Crystal	Space group	Case	Functional	Remark	Result	lab value
RuNbO4	P-421m	(001) surface, 11.5 Å film	SevenNet-0 (machine-learned potential)	-	γ_surf 1.55 J m⁻²	-
PdAuNiSn₂	P3m1, no. 156	(112̄0)-oriented surface, film thickness 8.7 Å	HISS	-	computed E_gap 0.00 eV	-
Cs₂Sr₂PAs	P4mm, no. 99	Si at the As position (Si_As), x_Si = 12.5%	r2SCAN	-	cell spin magnetic moment 1 μ_B	-
CdGePAs	Cc	(010) surface, 12.4 Å film	PBEsol+D3(BJ)	-	ionization potential 5.18 eV	-
SiO₂ (silicon(IV) oxide)	P2₁/c, no. 14	(001)-oriented surface, film thickness 12.3 Å	MS0	-	ionization potential 8.58 eV	SiO2 (amorphous): ionisation energy 9.4 eV
Ga3Al2P2As3	C2	-	PET-OMat-S+D3(BJ) (machine-learned potential)	-	compression modulus 75 GPa	-
Sc3P	Pnma	(010) surface, 12.4 Å film	PBEsol	-	work function φ 3.27 eV	-
GaSnBi	I4mm	(110) surface, 12.2 Å film	HSE06	-	computed E_gap 0.00 eV	-
MgPt₂AlGa	Fmm2, no. 42	-	r2SCAN	doubtful: the k-mesh, or the interpolation on it, may be too coarse	a 8.207 Å; unit-cell edge length c 18.82 Å	-
NbV3B4	Cm	-	r2SCAN	-	N(E) within ~0.4 eV of EF 0.307 states/eV per atom; mixing enthalpy with respect to Cmcm NbB and Cmcm VB 51.79 meV/atom	-
BaInVF₆	P3m1, no. 156	-	r2SCAN	-	a 5.804 Å; unit-cell edge length c 4.625 Å	-
InTeH	P1	Zr substituting for In (site 2 of 2), 1 in 8	HSE06+D3(BJ)	doubtful	computed maximum bandgap in the neighbourhood of the Fermi energy 0.690 eV	-
LiSeAsS	Cm	(010) surface, 10.6 Å film	HSE06	-	computed E_gap 1.45 eV	-
CuIn₃	P2₁/m, no. 11	(110)-oriented surface, film thickness 10.6 Å	optPBE-vdW	doubtful: it includes the strain energy of another functional's geometry	γ_surf 0.55 J m⁻²	-
PdP₂S₆	C2, no. 5	sheet, number of layers: 2	r2SCAN+D3(BJ)	-	energy of cleavage 0.31 J m⁻²	-
ScRuGa5	P4/mmm	neutral Ga-on-Sc antisite, 28-atom cell, from the pure elements	r2SCAN	-	formation energy 3.86 eV	-